DFT results

a-SiO2 with 4.1 OH/nm², etch step (*O)3Si(OH) + FNO(g) → (*O)3SiF + OH(NO)(g) (FNO replacing OH), initial d(Si–O) = 1.59, 1.61, 1.64, 1.65 Å at one Si site, 1.45 nm² supercell / r2SCAN+rVV10 (remark: one patch of a glass that a learned potential made; one site of one small amorphous model; the surface is metastable, as it has a lower form) / ZPE correction to the adsorption energy before reaction 0.04 eV / ΔZPE of reaction (separated reactants → separated products) 0.02 eV
hydrogen-covered germanium (110) surface, reaction SiCl4(g) + H* → SiCl3* + HCl(g) (exchange with a surface group; the two bonds swap partners) at a surface Ge atom, A = 1.36 nm² per surface cell / r2SCAN+rVV10 / ZPE correction to the adsorption energy of the unreacted adsorbed state 0.01 eV / ΔZPE of reaction (separated reactants → separated products) -0.04 eV
hydroxylated monoclinic HfO2(-111) with 2.3 terminal and 2.3 bridging OH/nm², reaction O-H* + SiPh(OMe)3 → O-SiPh(OMe)2* + MeOH (first ligand exchange), A = 1.31 nm² per surface cell / r2SCAN+rVV10 / ZPE correction to the adsorption energy of the unreacted adsorbed state 0.01 eV / ΔZPE of reaction (separated reactants → separated products) -0.02 eV
2×1-reconstructed Si(001), otherwise H-terminated, reaction SnCl4(g) → SnCl3* + Cl* (dissociative adsorption; SnCl3 goes to the Ge atom and Cl to the Si atom) at neighbouring atoms of two dimers in one row (bare Si and bare Ge), A = 2.36 nm² per surface cell / r2SCAN+rVV10 / ZPE correction to the adsorption energy of the unreacted adsorbed state 0.00 eV / change in zero-point energy from the separated reactants to the product 0.03 eV
β-Si3N4(0001) with 6.0 NH2 and 6.0 NH per nm², etch step (*N)2(*NH)SiF + H(g) → (*N)2SiF• + *NH2 (H• breaking the Si-N back bond (to *NH), from the N side), 1.50 nm² cell / r2SCAN+rVV10 / ZPE correction to the adsorption energy before reaction 0.04 eV
bare TiO2 anatase (101), etch step HBr(g) → Br (on 1 Ti) + H (on 1 O) (HBr splitting its H-Br bond, starting over Ti and O), surface area of 1.16 nm² per cell / r2SCAN+rVV10 / ZPE correction to the adsorption energy before reaction 0.03 eV / ΔE_ZPE for the reaction, from isolated reactants to product 0.12 eV
Si(100)-p(2×2) with tilted dimers and no adsorbates, reaction Hf(NEtMe)4 → Hf(NEtMe)3* + NEtMe* (dissociative adsorption), A = 1.18 nm² per surface cell / r2SCAN+rVV10 / ZPE correction to the adsorption energy of the unreacted adsorbed state 0.06 eV
otherwise H-covered Si(001)-2×1, with one Sn atom in the nearest like top site that isn't bonded to the site, reaction Ge2H6(g) → GeH3* + GeH3* (dissociative adsorption) at the two atoms of one dimer (bare Si and bare Si), 2.36 nm² cell / r2SCAN+rVV10 / ZPE correction to the adsorption energy of the unreacted adsorbed state 0.01 eV / change in zero-point energy from the separated reactants to the product 0.03 eV